Calculated properties

Task: estimate the GGA-PBEsol result for monoclinic Cs$_{2}$TlGaSe$_{6}$ in Cm, monoclinic.
Answer: average first-shell bond length around the Cs site 3.830 Å